crystal & space group & system & method & remark & result \\
\hline
Sn2Si3C3 & Pm & +1% biaxial strain in the (100) plane & PBEsol & - & electronic density of states near the Fermi level (within about 0.2 eV) 0.193 states/eV per atom; ΔE vs. the undeformed cell 1.893 meV per atom; mean in-plane normal stress in the tension-positive convention 1.976 GPa \\
hexagonal ZrTaAlC & P$\bar{6}$m2 & - & LAK & - & electronic density of states near the Fermi level (within about 0.2 eV) 0.361 states/eV per atom \\
rhombohedral BaPdLi$_2$ & R$\bar{3}$m & - & PBEsol & - & heat of formation -0.18 eV atom⁻¹ \\
rhombohedral LaLiSTe & R$\bar{3}$m & - & PBEsol & - & electron effective mass 1.08 m_e \\
tetragonal CaCdLaAg & P4mm & - & PET-OMat-S (machine-learned potential) & - & lowest zone-center optical phonon frequency (negative if imaginary) 70.60 cm-1 \\
CoPtSi2 & Pmc21 & - & vdW-DF-cx & - & heat of formation -0.63 eV atom⁻¹ \\
triclinic As$_4$O$_7$ & P$\bar{1}$ & - & HSE06+D3(BJ) & - & theoretical min. direct gap 3.966 eV \\
orthorhombic ordered Sr$_2$As$_{0.5}$P$_{0.5}$ & Cmcm & - & PET-OMAD-S (machine-learned potential) & - & volume per atom 30.7 Å³/atom \\
Na2LiNbS4 & P-42m & - & HSE06 & - & electron effective mass 1.74 m_e \\
monoclinic NaTlFe$_2$Te$_4$ & C2 & - & HSE06 & - & maximum atom-resolved spin moment 3.376 μ_B \\
rhombohedral V$_6$Mo & R$\bar{3}$ & -3% (0001) biaxial strain & MACE-MPA-0 (machine-learned potential) & without LO-TO splitting & highest phonon wavenumber at q = 0 (without LO–TO splitting) 264 cm-1 \\
rhombohedral Zr$_3$C & R$\bar{3}$c & - & MACE-MPA-0 (machine-learned potential) & - & volume per atom 18.9 Å³/atom \\